r2SCAN meta-GGA predicts that MnTiH (P4/mmm) has a bulk modulus B of 118 GPa. HSE06 hybrid DFT predicts that NiCu₂N₂F₄ (P2/m) has a computed E_g^dir of 3.36 eV. r2SCAN meta-GGA gives β-TaBiO₄ a formation energy from the elements of -2.42 eV atom⁻¹. r2SCAN+rVV10 predicts that Ru₂HfSe₆ (Pnnm) has a formation energy from the elements of -0.58 eV atom⁻¹. r2SCAN meta-GGA gives ZrBaP₂ (P4/nmm) a theoretical density of 4.18 g/cm^3, a cohesive energy (E_coh) of 4.97 eV atom⁻¹ and a density of states at the Fermi level of 0.048 per eV per atom. r2SCAN+U predicts that Ti2VO5 (Cc) has a max. AM spin splitting of 0.10 eV, a mean altermagnetic band splitting of 0.017 eV and an energy of the lowest non-altermagnetic order relative to the lowest altermagnetic order of 4.9 meV per magnetic atom. Experiment gives BeF2 (amorphous) a density of 1.986 g/cm³ (298 K). r2SCAN0 gives BeF₂ (P2₁/c) a computed E_g^dir of 11.89 eV, a theoretical density of 2.17 g/cm^3 and an energy relative to the most stable decomposition products of 5 meV/atom. r2SCAN meta-GGA predicts that Rh₅Co₂Zr (P4/mmm) has an atomic volume of 14.0 Å³/atom. r2SCAN+rVV10 predicts that Zn2SnO3(CO3) (P21/m) has a formation energy from the elements of -1.57 eV atom⁻¹. In experiments on BaAl2S4 (cubic, Pa-3), the band gap is 4.1 eV. HSE06 hybrid DFT gives BaAl2S4 (I422) a computed VBM–CBM gap of 4.90 eV. r2SCAN meta-GGA gives Pt₃Co₂Fe (Cmmm) a theoretical density of 15.45 g/cm^3, an energy relative to the most stable decomposition products of 12 meV/atom, a cohesive energy (E_coh) of 5.42 eV atom⁻¹ and a density of states at the Fermi level of 0.65 per eV per atom. r2SCAN+rVV10 predicts that Ge2Si3Se5 (C222) has a theoretical density of 3.99 g/cm^3, an energy relative to the most stable decomposition products of 37 meV/atom, a cohesive energy (E_coh) of 3.95 eV atom⁻¹ and a density of states at the Fermi level of 0.01 per eV per atom.